{"compound": "monoclinic hafnium oxide", "space_group": "#14", "system": "In–vacancy defect pair (In_Hf–Va_O), charge +2, spin 1/2, on the O site with 3 Hf at a mean 2.08 Å, about C1 symmetry, nucleus: Hf with 7 O at 2.03 to 2.23 Å, 2.19 Å from the atom with the most spin", "method": "PBEsol on HSE06 geometries", "remark": "the isotropic part lacks core polarization", "isotropic ¹⁷⁷Hf hyperfine coupling a [MHz]": -9.61, "axial ¹⁷⁷Hf hyperfine coupling b (A∥ = a + 2b) [MHz]": 0.27}